formula	case	method	remark	trap level E<sub>t</sub>(+1/-1) referenced to E<sub>V</sub> of orthorhombic Hf<sub>0.5</sub>Zr<sub>0.5</sub>O<sub>2</sub> [eV]
O vacancy with added H near the interface of orthorhombic Hf<sub>0.5</sub>Zr<sub>0.5</sub>O<sub>2</sub>(100) on amorphous SiO<sub>2</sub>	5.9 Å into the orthorhombic Hf0.5Zr0.5O2 from interface 1	TASK	one site in one model; the same calculation in HSE06 missed its lab check	4.48